First-principles data

Within PBEsol, Rh3Sn [I4/mmm] (-3% equibiaxial strain in (100)) is found to have a softest optical mode frequency at q = 0 (negative if unstable) of 142.5 cm⁻¹. Sc2In2AlN5 [R-3m] was studied in r2SCAN, where its softest optical mode frequency at q = 0 (negative if unstable) equals 96.35 cm⁻¹, its direction-averaged lattice contribution to the thermal conductivity at 300 K equals 7.837 W m-1 K-1, its basal-plane (⊥ c) lattice thermal conductivity at T = 300 K equals 8.641 W m-1 K-1, its κL along the c axis at 300 K equals 6.228 W m-1 K-1 and its κl,avg (300 K, no isotope scattering) equals 7.843 W m-1 K-1. Within r2SCAN, In2Ga2AsP2Sb [P2] (external pressure of 0.5 GPa) is found to have a softest optical mode frequency at q = 0 (negative if unstable) of 57.37 cm⁻¹. Zr2TeSe6 [C2/m] was studied in r²SCAN+rVV10, where its softest optical mode frequency at q = 0 (negative if unstable) equals 45.84 cm⁻¹.